TlSnF3 (space group R3c) / DD-RSH-CAM with spin-orbit coupling / calculated excess of the least direct gap over the band gap by DD-RSH-CAM: 0.10 eV
RbSr2NCl2 (space group P-3m1, trigonal) / DD-RSH-CAM with spin-orbit coupling / calculated excess of the least direct gap over the band gap by DD-RSH-CAM: 0.29 eV
Zn8In3Ga5O20 (space group P63/mmc, hexagonal) / DD-RSH-CAM with spin-orbit coupling / calculated excess of the least direct gap over the band gap by DD-RSH-CAM: 0.00 eV
CaMgS2 (space group R-3m) / DD-RSH-CAM / calculated excess of the least direct gap over the band gap by DD-RSH-CAM: 0.88 eV
SnF3 (space group R-3, rhombohedral) / DD-RSH-CAM with spin-orbit coupling / calculated excess of the least direct gap over the band gap by DD-RSH-CAM: 0.28 eV
LiGeSeS (space group P-1, triclinic) / DD-RSH-CAM with spin-orbit coupling / calculated excess of the least direct gap over the band gap by DD-RSH-CAM: 0.00 eV
ordered Ga0.25Al0.75N (space group Cmcm, orthorhombic) / DD-RSH-CAM with spin-orbit coupling / calculated excess of the least direct gap over the band gap by DD-RSH-CAM: 0.02 eV
tungsten(VI) fluoride (WF6) (space group Pnma, orthorhombic) / DD-RSH-CAM with spin-orbit coupling / calculated excess of the least direct gap over the band gap by DD-RSH-CAM: 0.00 eV
AcZrO2N (space group Pnma, orthorhombic) / DD-RSH-CAM with spin-orbit coupling / calculated excess of the least direct gap over the band gap by DD-RSH-CAM: 0.00 eV
Cu3Sc2AlO6 (space group P63/mcm) / DD-RSH-CAM with spin-orbit coupling / calculated excess of the least direct gap over the band gap by DD-RSH-CAM: 0.00 eV
BiSnI5 (space group C2/m, monoclinic) / DD-RSH-CAM with spin-orbit coupling / calculated excess of the least direct gap over the band gap by DD-RSH-CAM: 0.02 eV
BaLu2Hf4S12 (space group C2/m, monoclinic) / DD-RSH-CAM with spin-orbit coupling / calculated excess of the least direct gap over the band gap by DD-RSH-CAM: 0.53 eV
Zn4WN4Te (space group I-4, tetragonal) / DD-RSH-CAM with spin-orbit coupling / calculated excess of the least direct gap over the band gap by DD-RSH-CAM: 0.17 eV
CdBe4Te5 (space group Pmn21) / DD-RSH-CAM with spin-orbit coupling / calculated excess of the least direct gap over the band gap by DD-RSH-CAM: 0.00 eV
triclinic niobium trisulphide / DD-RSH-CAM with spin-orbit coupling / calculated excess of the least direct gap over the band gap by DD-RSH-CAM: 0.32 eV
sulvanite copper niobium sulfide / DD-RSH-CAM with spin-orbit coupling / calculated excess of the least direct gap over the band gap by DD-RSH-CAM: 0.56 eV
Na2ScInSe4 (space group P2/m) / DD-RSH-CAM with spin-orbit coupling / calculated excess of the least direct gap over the band gap by DD-RSH-CAM: 0.26 eV
Mg3SeS2 (space group Immm, orthorhombic) / DD-RSH-CAM with spin-orbit coupling / calculated excess of the least direct gap over the band gap by DD-RSH-CAM: 0.03 eV
dry ice (carbon dioxide) / DD-RSH-CAM / calculated excess of the least direct gap over the band gap by DD-RSH-CAM: 0.00 eV
Cu2Hg2CdBe3Al2Te10 (space group C2, monoclinic) / DD-RSH-CAM with spin-orbit coupling / calculated excess of the least direct gap over the band gap by DD-RSH-CAM: 0.00 eV
Zn3Ta2O8 (space group C2/c, monoclinic) / DD-RSH-CAM with spin-orbit coupling / calculated excess of the least direct gap over the band gap by DD-RSH-CAM: 0.00 eV
Bi2Zn3S6 (space group I-43m, cubic) / DD-RSH-CAM with spin-orbit coupling / calculated excess of the least direct gap over the band gap by DD-RSH-CAM: 0.04 eV
Si2AsH4 (space group Fddd, orthorhombic) / DD-RSH-CAM with spin-orbit coupling / calculated excess of the least direct gap over the band gap by DD-RSH-CAM: 0.00 eV
ScInAl2O6 (space group P-3m1, trigonal) / DD-RSH-CAM with spin-orbit coupling / calculated excess of the least direct gap over the band gap by DD-RSH-CAM: 0.02 eV
HgGaF5 (space group C2/c) / DD-RSH-CAM with spin-orbit coupling / calculated excess of the least direct gap over the band gap by DD-RSH-CAM: 0.02 eV
NaAgScInO4 (space group P21/m, monoclinic) / DD-RSH-CAM with spin-orbit coupling / calculated excess of the least direct gap over the band gap by DD-RSH-CAM: 0.04 eV
InAl2N3 (space group Cmc21, orthorhombic) / DD-RSH-CAM with spin-orbit coupling / calculated excess of the least direct gap over the band gap by DD-RSH-CAM: 0.00 eV
MgPdTeO6 (space group P-31c, trigonal) / DD-RSH-CAM with spin-orbit coupling / calculated excess of the least direct gap over the band gap by DD-RSH-CAM: 0.04 eV
ZnTa2O6 (space group P42/mnm) / DD-RSH-CAM with spin-orbit coupling / calculated excess of the least direct gap over the band gap by DD-RSH-CAM: 0.00 eV
tristrontium tungstate (Sr3WO6) (space group P21/c, monoclinic) / DD-RSH-CAM with spin-orbit coupling / calculated excess of the least direct gap over the band gap by DD-RSH-CAM: 0.21 eV
Ba2CdSeO6 (space group Fm-3m) / DD-RSH-CAM with spin-orbit coupling / calculated excess of the least direct gap over the band gap by DD-RSH-CAM: 0.00 eV
Cu2BeSiTe4 (space group I-4, tetragonal) / DD-RSH-CAM with spin-orbit coupling / calculated excess of the least direct gap over the band gap by DD-RSH-CAM: 0.36 eV